Computed values

With HSE06, we obtain for Ga3NP2 (Imm2, no. 44) a calculated direct gap E_g,dir of 1.233 eV. Calculations on TaTiC (Pmmn, no. 59) with PET-MAD-S 1.6 (machine-learned potential) yield a K_0 of 194 GPa. Calculations on silver tetraiodomercurate(II) (Ag2HgI4) (P-42m, no. 111) with LDA yield a heat of formation of -0.52 eV/atom. Calculations on MgAl2TiO6 (R3, no. 146) (-3.6% uniaxial strain along [0001], other dimensions held) with MACE-MPA-0 (machine-learned potential) (remark: without LO-TO splitting) yield a top zone-centre optical mode of 731 cm^-1.